Computed values

With vdW-DF-cx, we obtain for Ti2VSnSe8 in P-3m1 (remark: doubtful: it includes the strain energy of another functional's geometry) a formation energy from the elements of -0.8 eV atom⁻¹.
With PBEsol+D3, we obtain for trigonal InAl5As6 in P31m a formation energy from the elements of -0.4 eV atom⁻¹.
With SevenNet-0 (machine-learned potential), we obtain for orthorhombic ordered Cd0.5Zn0.5F2 in Cmmm a formation energy from the elements of -2.2 eV atom⁻¹.
Calculations on trigonal TaSn2Se6 in P-3m1 with DFT-LDA (remark: doubtful: it includes the strain energy of another functional's geometry) yield a formation energy from the elements of -0.4 eV atom⁻¹.